BiGaO₃ in Pnma was studied in HSE06, where its calculated smallest direct band-gap energy Eg,dir equals 4.27 eV.